compound	symmetry	method	calculated band gap [eV]
Sc6In4AlGa	I4/mmm	revTPSS	0.00